First-principles data

amorphous InGaZnO4 generated with a cooling rate of 270 K/ps, In atom (neighbours O at 2.04, 2.09, 2.10, 2.18 and 2.33 Å; nearest metal Ga at 2.98 Å; 4.19 Å from the defect) at an O vacancy (charge +1; the missing O was bonded to 2 In and 1 Ga; nearest metals Ga at 2.0 Å, In at 2.3 Å, In at 2.6 Å, Zn at 2.8 Å and In at 3.1 Å) by r2SCAN (remark: a learned potential made the glass; this form is never the stable one in HSE06) → local s spin magnetization inside the PAW sphere 0.005 electrons, p-orbital spin population in the atom's PAW sphere 0.002 electrons, d-orbital spin population in the atom's PAW sphere 0.000 electrons